Simulation summary

Task: estimate the rev-vdW-DF2 result for splitting of Hf(HCl)NCl* into HfNCl* + HCl* on the mixed hafnium/nitrogen-terminated HfN(100) surface (remark: freeing the products takes more than this barrier; a reactant or product has no intact minimum).
Answer: length of the breaking Hf-Cl bond in the transition state 3.49 angstrom, rigid-slab imaginary frequency at the first-order saddle point, given as a positive number 36 cm-1, q<sub>Bader</sub>(ads) at the TS -0.89 e and ZPE correction to the forward barrier -0.02 eV